crystal, space group, system, method, remark, conduction band minimum below the vacuum level [eV]
Zr₃S₃Se₂Te, Cm, "nanosheet, 2 layers", HSEsol, doubtful, 5.05
VSr₂N₃, C2/c, "(001)-oriented surface, 12.2 Å film", HSE06, -, 1.62